formula	symmetry	system	method	result
PbTaS2	P63/mmc	-	Meep, on r2SCAN	WGP extinction ratio at 248 nm 43.4 dB; wire-grid polarizer transmittance at 248 nm 43 %
Ca3Ni8Pt	R-3m	-	PBEsol	bulk modulus K 127 GPa
Heusler Co2MnGa	Fm-3m	j: 0.3, double counting: fixed, bands: r2scan, kelvin: 600	r2SCAN+DMFT at 600 K with J = 0.3 eV and a fixed double counting, paramagnetic, with an assumed rate for phonons	ρ (paramagnetic, DMFT, T = 600 K) 101 μΩ cm; paramagnetic DMFT Seebeck coefficient at 600 K -22 uV/K
Th2Ge	I4/mcm	(312) slab	r2SCAN	workfunction 3.2 eV
ordered Mg0.6Hg0.4Se	I-4m2	(100) slab	r2SCAN	surface formation energy 0.4 J/m²
W18O49	P2/m	-	HSE06	theoretical bandgap energy 0.0 eV
AgAuZn2	Fm-3m	-	r2SCAN	theoretical bandgap energy 0.0 eV
CdGaSbTe	R3m	temperature: 300	Boltzmann equation in the hybrid HSE06	average lattice thermal conductivity at 300 K from the Boltzmann transport equation (HSE06) 8.01 W m-1 K-1; HSE06-BTE phonon thermal conductivity at 300 K, minimised over all directions 6.73 W m-1 K-1; HSE06 Boltzmann-transport lattice thermal conductivity anisotropy (highest/lowest direction) at 300 K 1.28; average phonon linewidth as a percentage of frequency at 300 K from a BTE calculation at the HSE06 level 1.00 %; off-diagonal fraction κOD/κL at 300 K from phonon Boltzmann transport at the HSE06 level 0.00 %
Hf5N2	C2/c	-	r2SCAN	ρ 13.26 g/cc; ΔE vs. competing phases 24 meV/atom; cohesive energy 7.07 eV atom⁻¹; total density of states (TDOS) at EF 0.56 per eV per atom
BiAlTeCl4	I-4	-	HSE06, with r2SCAN's spin-orbit correction	theoretical photodiode Eg 1.49 eV
Ho2Sc3Se6	C2/m	-	isotropic Eliashberg theory in r2SCAN	superconducting Tc within the isotropic approximation to Eliashberg theory 0.3 K
In2Ga4O9	P-3c1	-	r2SCAN+rVV10	ρ 6.85 g/cc; ΔE vs. competing phases 44 meV/atom; cohesive energy 4.90 eV atom⁻¹
ordered MgSe0.75S0.25	R3m	(11-20) slab	r2SCAN+rVV10	surface formation energy 0.7 J/m²
Mn2SiO4	R-3	-	r2SCAN	theoretical bandgap energy 2.5 eV
Nb5Se2	I4/mmm	-	r2SCAN	plasma frequency anisotropy ωp,mid/ωp,max along the principal axes 1; solar-weighted absorptance of a planar surface 42 %; luminous transmittance in daylight (10 nm film) 28 %; −ε1/ε2 at 633 nm 0.04; R(633 nm) 55 %; ΔR between polarizations at 633 nm 10 points
CaPtCd2	Pnma	-	r2SCAN	ΔEf -0.6 eV atom⁻¹
β′-AgZn	-	(211) slab	r2SCAN	workfunction 4.2 eV
kyawthuite (BiSbO4)	C2/c	(111) surface	r2SCAN+rVV10	surface formation energy 1.2 J/m²
CaLaMgSbO6	P21	-	r2SCAN	cell volume per atom 12 Å³ per atom
K2PdC2	P-3m1	-	r2SCAN	cell volume per atom 24 Å³ per atom
Al4GeO7	Pmn21	-	r2SCAN	net magnetic moment μ 0.0 μB per atom
RhHgTl3	Pm-3m	-	r2SCAN+rVV10	cell volume per atom 28 Å³ per atom
Lu2Mo4O15	P21/c	-	HSE06	cell volume per atom 16 Å³ per atom
Sc2GaTe	Cmcm	-	r2SCAN	ΔEf -1.0 eV atom⁻¹